First-principles data

We ran r²SCAN+rVV10 on cubic thallium hafnium chloride [#225] and found that its energy above the ground-state hull is 0.0 meV atom⁻¹, its energy of cohesion is 3.98 eV per atom, its density is 5.49 g/cm3 and its ΔH_f (incl. SOC) is -1.791 eV per atom. Experiment gives it a density of 5.25 g/cm³.
When triclinic C₆H₆CdN₄O₄ [#2] is calculated with r²SCAN with spin–orbit coupling, the E_g (r2SCAN+SOC) is 2.71 eV.
When orthorhombic MgSn [#38] is calculated with r2SCAN, the DOS at E_F with SOC is 0.43 per eV per atom.
When hexagonal CaCo₆Sb₄ [#187] is calculated with r2SCAN, the plasma frequency is 3.18 eV, the Fermi velocity v_F (rms) is 4.21 ×10⁵ m/s, the resistivity–mean free path product (ρλ) is 23.7 ×10⁻¹⁶ Ω m², the minimum plasma energy ħω_p is 2.78 eV, the maximum plasma energy ħω_p is 3.86 eV and the product of resistivity and electron mean free path along the most favourable axis is 14.9 ×10⁻¹⁶ Ω m².
When tetragonal Ti₄Mn₃Au [#123] is calculated with r2SCAN, the wavelength of the dip in reflectivity is 420 nm and the dip reflectivity R_dip is 51 %.
When orthorhombic Mg₆RhAg₅ [#71] is calculated with r2SCAN, the wavelength of the dip in reflectivity is 550 nm and the dip reflectivity R_dip is 62 %.
When tetragonal Sr₂Ir₄InSn₃ [#115] is calculated with r2SCAN, the DOS at E_F with SOC is 0.46 per eV per atom.
We ran r2SCAN on monoclinic BaTi₂F₁₀ [#15] and found that its C46 is -4.7 GPa.
When orthorhombic ScFeGe [#62] is calculated with r2SCAN, the electric field gradient V_zz at Sc is -1.02 ×10²¹ V/m², the quadrupole asymmetry parameter for scandium is 0.44, the abs(C_Q) for Sc is 5.40 MHz, the highest ν_NQR(Sc) is 1.13 MHz, the electric field gradient V_zz at Fe is -1.00 ×10²¹ V/m² and the quadrupole asymmetry parameter for iron is 0.07.
We ran r2SCAN on tetragonal LaAgPF [#129] and found that its atomic volume is 18 Å³/atom.
When hexagonal RaGa₂ [#191] is calculated with r2SCAN, the N_6d(E_F) of Ra in states/(eV·Ra atom) is 0.56, the N_4s(E_F) of Ga in states/(eV·Ga atom) is 0.005 and the N_4p(E_F) of Ga in states/(eV·Ga atom) is 0.58.
When orthorhombic BaZnIn₂Sn [#44] is calculated with r2SCAN, the In 5p orbital occupancy per atom is 2.5, the barycentre of the filled part of the In 5p band referenced to the Fermi energy is -2.88 eV, the Sn 5s orbital occupancy per atom is 1.5, the barycentre of the filled part of the Sn 5s band referenced to the Fermi energy is -7.22 eV, the Sn 5p orbital occupancy per atom is 3.1 and the barycentre of the filled part of the Sn 5p band referenced to the Fermi energy is -2.82 eV.
When trigonal ZrTi₃As₂P₂ [#156] is calculated with r2SCAN, the CIELAB lightness L* is 75, the CIELAB a* (+ red, − green) is 1, the yellowness (b*) is 3 and the C*_ab is 3.
When tetragonal YZn₃Si [#107] is calculated with r2SCAN, the CIELAB lightness L* is 78, the CIELAB a* (+ red, − green) is 3, the yellowness (b*) is 0.00 and the C*_ab is 3.
We ran r²SCAN+U on monoclinic Cs₃Tl₂PuO₆ [#12] and found that its energy above the ground-state hull is 83 meV atom⁻¹ and its density is 7.16 g/cm3.
When rhombohedral CaMn(SeO₄)₂ [#148] is calculated with r²SCAN+U, the abs(C_Q) for Mn is 9.26 MHz, the highest ν_NQR(Mn) is 2.78 MHz, the electric field gradient V_zz at Se is -1.58 ×10²¹ V/m² and the quadrupole asymmetry parameter for selenium is 0.00.
We ran r²SCAN+rVV10 on BiSb3 [R-3m] and found that its Bi 6s orbital occupancy per atom is 1.9, its barycentre of the filled part of the Bi 6s band referenced to the Fermi energy is -11.26 eV, its Bi 6p orbital occupancy per atom is 3.0, its barycentre of the filled part of the Bi 6p band referenced to the Fermi energy is -3.36 eV, its Sb 5s orbital occupancy per atom is 1.8 and its barycentre of the filled part of the Sb 5s band referenced to the Fermi energy is -9.36 eV.
We ran r²SCAN+U on monoclinic MgMnV₂O₆ [#8] and found that its mean Bader basin volume V_Bader of Mg is 5.0 Å³, its mean Bader basin volume V_Bader of Mn is 11.8 Å³, its mean Bader basin volume V_Bader of V is 8.1 Å³ and its mean Bader basin volume V_Bader of O is 17.4 Å³.
When rhombohedral Cs₃Ag₃Sb₂ [#166] is calculated with r²SCAN+rVV10 shifted to the HSE06 gap, the calculated excess of the optical onset over the energy gap is 0.22 eV, the optical absorption edge at 10 μm⁻¹ (direct transitions only) is 2.34 eV, the α_direct at λ = 589 nm is 2.1 per μm and the ideal solar cell efficiency η (thickness L = 0.5 μm, direct absorption) is 19.3 %.
When RbGeBr2Cl [P4/mmm] is calculated with r²SCAN+rVV10, the mean Bader basin volume V_Bader of Rb is 30.8 Å³, the mean Bader basin volume V_Bader of Ge is 16.0 Å³, the mean Bader basin volume V_Bader of Br is 37.6 Å³ and the mean Bader basin volume V_Bader of Cl is 32.4 Å³.
We ran r2SCAN on EuOsRhB2 [F222] and found that its N_5d(E_F) of Eu in states/(eV·Eu atom) is 0.20, its N_4f(E_F) of Eu in states/(eV·Eu atom) is 2.32, its N_5d(E_F) of Os in states/(eV·Os atom) is 0.41, its N_4d(E_F) of Rh in states/(eV·Rh atom) is 0.31 and its N_2p(E_F) of B in states/(eV·B atom) is 0.16.
When tetragonal Sr₂IBrF₂ [#99] is calculated with r²SCAN+rVV10, the mean Bader basin volume V_Bader of Sr is 17.6 Å³, the mean Bader basin volume V_Bader of I is 44.7 Å³, the mean Bader basin volume V_Bader of Br is 35.6 Å³ and the mean Bader basin volume V_Bader of F is 13.8 Å³.
When monoclinic K₃PmAc₂S₆ [#12] is calculated with r²SCAN+rVV10 (remark: 4f levels left out), the calculated band gap E_g is 2.9 eV.
When rhombohedral Sc₂Zn₁₆Sn [#160] is calculated with r2SCAN (remark: metallic, and in good metals electrons carry most of the heat), the B/G ratio is 1.67, the P-wave velocity V_P is 4.86 km/s, the v_t is 2.81 km/s, the average sound velocity is 3.11 km/s, the Debye characteristic temperature is 372 K and the minimum lattice thermal conductivity is 0.94 W/m·K.
When monoclinic Rb₅SrNbP₄ [#9] is calculated with r²SCAN+rVV10, the conduction-band effective mass is 3.30 m_0.
We ran r²SCAN+rVV10 on tetragonal K₅CuO₂S [#123] and found that its energy offset between the first and second valence bands is 0.00 eV.
When orthorhombic LaRh₃Si₂ [#74] is calculated with r2SCAN, the R(450 nm) is 44 %, the R(550 nm) is 53 %, the R(633 nm) is 53 % and the R(650 nm) is 52 %.
When VNi3Ir [Cm] is calculated with r2SCAN, the C11 is 391 GPa, the C12 is 220 GPa, the C13 is 154 GPa, the C22 is 331 GPa, the C23 is 195 GPa and the C33 is 372 GPa.
We ran r²SCAN+rVV10 on rhombohedral AgZr₄Se₈ [#166] and found that its mean Bader basin volume V_Bader of Ag is 18.8 Å³, its mean Bader basin volume V_Bader of Zr is 13.5 Å³ and its mean Bader basin volume V_Bader of Se is 32.1 Å³.
When NaAg(CN)2 [C2/c] is calculated with r2SCAN, the electron DOS effective mass is 1.6 m_0, the N_c at 300 K is 5.1e+19 per cm³, the energy distance from the lowest conduction band to the next is 0.00 eV, the m_h is 2.0 m_0, the valence band DOS mass is 5.4 m_0 and the N_v at 300 K is 3.1e+20 per cm³.
We ran r2SCAN on triclinic Cu₆MgOF₁₁ [#1] and found that its μ_0M is 0.25 T and its Fermi-level spin polarization is -100 %.
When trigonal Ti₇Ga₂ [#164] is calculated with r2SCAN, the ħω_p (intraband, unscreened) is 2.20 eV, the lowest of the three principal unscreened plasma energies is 2.03 eV, the lowest volume plasmon energy E_p is 16.75 eV, the solar energy absorption of an opaque layer is 44 %, the luminous transmittance of a 10 nm thick film is 19 % and the spectral extent of optical hyperbolicity is 0.00 eV.